{"formula": "amorphous Lu0.7Mg0.3O1.35/4H-SiC insulator-semiconductor interface", "xc": "r2SCAN", "remark": "a learned potential made the glass", "insulator density [g/cm³]": 8.052, "insulator's optical permittivity": 3.556}
{"formula": "amorphous Mg2Y2O5 on InGaAs2", "xc": "r2SCAN", "remark": "a learned potential made the glass; this method failed its lab check", "insulator density [g/cm³]": 4.183, "insulator's optical permittivity": 3.437}
{"formula": "amorphous Sc0.5Zr0.5O1.5N0.17/GaN insulator-semiconductor interface", "xc": "r2SCAN", "remark": "a learned potential made the glass", "insulator density [g/cm³]": 4.468, "insulator's optical permittivity": 4.627}
{"formula": "amorphous Dy2Zn2O5 on GaN", "xc": "r2SCAN", "remark": "a learned potential made the glass", "insulator density [g/cm³]": 7.288, "insulator's optical permittivity": 3.955}